r2SCAN+rVV10 predicts that the reaction O-H* + Hf(OiPr)4 → O-Hf(OiPr)3* + iPrOH (Hf(OiPr)4 = tetraisopropoxohafnium) at a full inhibitor layer of (dimethylamino)trimethylsilane (bound by SiMe3(NMe2) + H* → SiC3H9* + C2H7N; 2.5 per nm²) on amorphous HfO2 with 6.7 OH per nm² (1.19 nm² cell) (remark: not checked against measurements; a surface atom is drawn up, over an unknown barrier; one patch of a glass that a learned potential made; the top may be a constrained point on the way into the layer) has a transition-state level, with the zero of energy at the separated reactants of 0.27 eV and a ΔE‡ shift of the TS level by the inhibitor (inhibited − uninhibited, best site on each) of 2.95 eV.